First-principles data

Calculations on the C_O defect in α-Al2O3 in #167 (charge +1, spin 1/2, about C1 symmetry, nucleus: Al with 5 O at 1.87 to 2.02 Å and 1 C at 1.94 Å, 1.94 Å from the atom with the most spin) with hybrid DFT (HSE06) (remark: this charge is never the stable one) yield a quadrupole coupling eQVzz/h of ²⁷Al of -12.6 MHz, a field-gradient asymmetry η of 0.30, a net spin on the atom (in its Voronoi cell) of 0.000 electrons, a net s spin on the atom (in its PAW sphere) of -0.004 electrons, a net p spin on the atom (in its PAW sphere) of -0.005 electrons and a net d spin on the atom (in its PAW sphere) of 0.002 electrons.